Simulation summary

According to CCSD(T)//ωB97X-D3(BJ), the electron-induced heterolytic cleavage PtI<sub>2</sub> → PtI⁺ + I⁻ in the gas phase (remark: not checked against measurements) has a thermochemical threshold at 0 K of 8.39 eV.